Calculated properties

When Sc3InGaN5 (space group R3m) is calculated with r2SCAN, the unit cell dimension a is 3.175 Å and the lattice parameter c is 38.58 Å.

When a lutetium dopant on a cadmium site in B1 CdSe (1 of 16 replaced) is calculated with r2SCAN, the unit cell dimension a is 5.699 Å, the mean dopant–neighbour distance over the 6 closest atoms is 2.823 Å and the relative change in volume per atom is 0.719 %.

When a chlorine dopant on a selenium site in NaSe (space group P63/mmc) (1 of 16 replaced) is calculated with r2SCAN, the unit cell dimension a is 4.618 Å, the lattice parameter c is 10.94 Å, the mean shortest interatomic distance from the doping site is 2.904 Å and the relative change in volume per atom is -0.012 %.

When Pd3Mg (space group Fmmm) is calculated with r2SCAN, the unit cell dimension a is 5.605 Å, the lattice constant b is 5.608 Å, the lattice parameter c is 7.773 Å, the ρ_calc is 9.341 g cm⁻³, the mean nearest-neighbor separation is 2.776 Å and the average bond length from Mg to its 12 closest atoms is 2.785 Å.

When an aluminum dopant on a molybdenum site in D019 MoCo3 (25% Al-doped) is calculated with r2SCAN, the unit cell dimension a is 5.053 Å, the lattice parameter c is 4.061 Å, the mean dopant–neighbour distance over the 12 closest atoms is 2.528 Å and the relative change in volume per atom is -1.024 %.

When an antimony dopant on a selenium site (site 1 of 3) in PdGeSe3 (space group C2/m) (1 of 18 replaced) is calculated with r2SCAN+rVV10, the unit cell dimension a is 14.63 Å, the lattice constant b is 3.670 Å, the lattice parameter c is 9.475 Å, the mean dopant–neighbour distance over the 2 closest atoms is 2.613 Å and the relative change in volume per atom is 0.605 %.

We ran r2SCAN on RbTlZn2Sb2 (space group P-3m1) and found that its unit cell dimension a is 4.529 Å, its lattice parameter c is 10.67 Å, its ρ_calc is 5.818 g cm⁻³, its mean nearest-neighbor separation is 2.979 Å and its shortest interatomic distance is 2.616 Å.

When a hafnium dopant on a zirconium site in Y5Zr3N8 (space group R-3m) (1 of 6 replaced) is calculated with r2SCAN, the unit cell dimension a is 6.712 Å, the lattice parameter c is 16.54 Å, the mean dopant–neighbour distance over the 6 closest atoms is 2.289 Å and the relative change in volume per atom is -0.259 %.

We ran r2SCAN on CaMgAuIn (space group C2/m) and found that its unit cell dimension a is 10.56 Å, its lattice constant b is 4.520 Å, its lattice parameter c is 7.974 Å, its ρ_calc is 6.565 g cm⁻³, its mean nearest-neighbor separation is 2.835 Å and its angle between the a and c axes of the conventional cell is 91.54 degrees.

We ran r2SCAN on a copper dopant on a cadmium site (site 2 of 2) in BeCd3O4 (space group Pmn21) (1 of 12 replaced) and found that its unit cell dimension a is 6.568 Å, its lattice constant b is 5.820 Å, its lattice parameter c is 5.384 Å, its mean dopant–neighbour distance over the 4 closest atoms is 1.995 Å and its relative change in volume per atom is -2.373 %.

When ZnSe (F-43m) is measured, the density is 5.26 g/cm³ (theoretical density). When ZnSe (space group P42/mnm) is calculated with r2SCAN, the unit cell dimension a is 6.888 Å, the lattice parameter c is 4.030 Å, the ρ_calc is 5.014 g cm⁻³, the mean nearest-neighbor separation is 2.429 Å and the shortest interatomic distance is 2.429 Å.

When HgZnSTe (space group P63mc) is calculated with r2SCAN, the unit cell dimension a is 4.268 Å and the lattice parameter c is 13.80 Å.

When NiRh2S4 (space group I41/amd) is calculated with r2SCAN, the unit cell dimension a is 6.828 Å and the lattice parameter c is 9.684 Å.

We ran r2SCAN on Rh4Zn3Sb (space group I4/mmm) and found that its unit cell dimension a is 4.324 Å and its lattice parameter c is 12.08 Å.

When a silicon dopant on an oxygen site in inverse spinel Fe3O4 (6.25% Si-doped) is calculated with r2SCAN, the unit cell dimension a is 8.444 Å, the mean dopant–neighbour distance over the 4 closest atoms is 2.253 Å and the relative change in volume per atom is -0.253 %.

When FeRh4ZnIn2 (space group P4/mmm) is calculated with PBEsol, the unit cell dimension a is 4.361 Å and the lattice parameter c is 6.170 Å.

We ran rVV10 on ScInSnF6 (space group P3) and found that its unit cell dimension a is 6.036 Å, its lattice parameter c is 4.864 Å, its ρ_calc is 4.246 g cm⁻³, its mean nearest-neighbor separation is 2.125 Å and its average spacing between adjacent layers is 4.864 Å.

We ran r2SCAN on a tantalum dopant on a niobium site (8-fold site) in MgTiNb2O8 (space group C2) (1 of 4 replaced) and found that its unit cell dimension a is 6.573 Å, its lattice constant b is 10.60 Å, its lattice parameter c is 4.848 Å, its mean dopant–neighbour distance over the 8 closest atoms is 2.131 Å and its relative change in volume per atom is -0.415 %.

When Mo4S2Se5Te (space group P3m1) is calculated with r2SCAN+rVV10, the unit cell dimension a is 3.301 Å and the lattice parameter c is 26.16 Å.

We ran r2SCAN on a tellurium dopant on a phosphorus site in Ca5SbP2 (space group Fmmm) (1 of 8 replaced) and found that its unit cell dimension a is 11.34 Å, its lattice constant b is 11.29 Å, its lattice parameter c is 13.77 Å, its mean dopant–neighbour distance over the 8 closest atoms is 3.144 Å and its relative change in volume per atom is 1.867 %.

When Sc2PdCu (space group P4/mmm) is calculated with r2SCAN, the unit cell dimension a is 3.264 Å and the lattice parameter c is 6.542 Å.

When a gallium dopant on an aluminum site in ScZrNi4Al2 (space group P-6m2) (12.5% Ga-doped) is calculated with r2SCAN (remark: doubtful: differences from other cells or methods may come from unequal k-meshes, smearings or other settings), the unit cell dimension a is 4.058 Å, the lattice parameter c is 8.086 Å and the mean dopant–neighbour distance over the 6 closest atoms is 2.438 Å.

We ran r2SCAN on a chromium dopant on a phosphorus site in Ag3PS4 (space group Pmn21) (1 of 4 replaced) and found that its unit cell dimension a is 7.650 Å, its lattice constant b is 6.864 Å, its lattice parameter c is 6.583 Å, its mean dopant–neighbour distance over the 4 closest atoms is 2.147 Å and its relative change in volume per atom is 0.639 %.

When AuSe6Br2 (space group P-1) is calculated with r2SCAN+D3(BJ), the unit cell dimension a is 4.319 Å, the lattice constant b is 7.753 Å and the lattice parameter c is 8.018 Å.